crystal, case, method, remark, result
H interstitial in amorphous InGaZnO4, "168-atom cell, configuration 7", r²SCAN + transition-state theory, "a learned potential made the glass; the activation energy is too high, to judge by measurements", "log10 of the defect's diffusivity in cm²/s (charge +1, at 100 °C) -17.6; log10 of the defect's diffusivity in cm²/s (charge +1, at 200 °C) -14.3; log10 of the defect's diffusivity in cm²/s (charge +1, at 300 °C) -12.2; log10 of the defect's diffusivity in cm²/s (charge +1, at 400 °C) -10.7"
amorphous SiO2 with 4.1 OH per 100 Å² of surface, "reaction O-H* + Ru(acac)3 → O-Ru(acac)2* + Hacac (Ru(acac)3 = tris(acetylacetonato)ruthenium) at a full inhibitor layer of (dimethylamino)trimethylsilane (bound by SiMe3(NMe2) + H* → SiC3H9* + C2H7N; 2.8 per nm²), surface cell area 1.45 nm²", HSE06-D3(BJ)//r²SCAN+rVV10, "not checked against measurements; from a constrained structure, not a true saddle; one patch of a glass that a learned potential made; the slab has a lower form", transition-state energy (relative to the separated reactants) 3.08 eV